Simulation summary

Within DFT (PBEsol), the W-Ag compound W2Ag (Fmmm) is found to have an E_form of 0.41 eV/atom.
Within mBEEF, Heusler TaCo2Al (-0.75% [110] uniaxial strain) is found to have a total magnetic moment per atom of 0.50 μB/atom. Experiment gives unstrained TaCo2Al (L2_1, Fm-3m) a saturation moment per atom of 0.375 μB.
Freon 31 (P21) (under an applied pressure of 4 GPa) was studied in rVV10 (remark: without LO-TO splitting), where its top zone-centre optical mode equals 3171 cm^-1.
SrMgS2O8 (R-3) (ε_biax = +1.5% in the (0001) plane) was studied in vdW-DF3-opt1, where its atomic volume equals 11.7 Å^3/atom.
Cd2SrO3 (cadmium strontium oxide) (P-3m1) was studied in mBEEF, where its E_form equals -1.76 eV/atom.
Within hybrid DFT (HSE06), Ti2MoPd (P4/mmm) is found to have a calculated energy gap of 0.00 eV.
Within DFT (r2SCAN), LaAuAgGe2 (I-4m2) is found to have an electronic density of states near the Fermi level (within about 0.2 eV) of 0.262 states/eV per atom, an unscreened plasma energy averaged over polarisation directions of 4.426 eV, an in-plane Drude plasma frequency of 4.445 eV, a Drude ħω_p (c-axis component) of 4.389 eV, a (ρλ)_avg over directions of 19.96 10⁻¹⁶ Ω m² and a ρλ figure of merit for basal-plane transport of 20.93 10⁻¹⁶ Ω m².
ScPb2TaO6 (Amm2) was studied in AM05, where its E_form equals -2.43 eV/atom.
Within PET-OMAD-S (machine-learned potential), Ir3Pd3Ge2Si (P-6) (remark: without LO-TO splitting) is found to have a top zone-centre optical mode of 368 cm^-1.
Within rigid-ion Morse (force field), dibarium germanate (Ama2) is found to have a bulk modulus K of 52 GPa.
the Ca-Ir-Ga-Zn compound CaIrGaZn (R3m) was studied in DFT (PBEsol), where its E_form equals -0.36 eV/atom.
1T-hafnium(IV) sulfide (P-3m1) was studied in rev-vdW-DF2, where its atomic volume equals 22.0 Å^3/atom.
TiPt2S3Se3 (P3m1) (ε_biax = -3% in the (0001) plane) was studied in PBEsol+DMFT, where its highest long-lived on-site d-electron moment in the paramagnetic (PM) phase equals 0.034 Bohr magnetons, its largest instantaneous d-shell magnetic moment equals 1.462 Bohr magnetons and its quasiparticle mass enhancement 1/Z equals 1.081.
Within PET-OMAD-S (machine-learned potential), B2 ScPt is found to have a VRH Poisson's ratio of 0.365, a longitudinal sound velocity v_l (polycrystalline) of 4.078 km/s, a polycrystalline shear wave velocity of 1.882 km/s and a θ_D from the mean sound velocity of 244.0 K. As measured, it has a Debye temperature of 227 K (CsCl type, calorimetric, extrapolated to 0 K).
Within DFT (PBEsol), CsRbAl2S4 (cesium rubidium aluminum sulfide) (C2) is found to have a bulk modulus K of 17 GPa.
Within DFT-LDA, Tl2HfCl2Br4 (C2/m) is found to have an atomic volume of 27.4 Å^3/atom.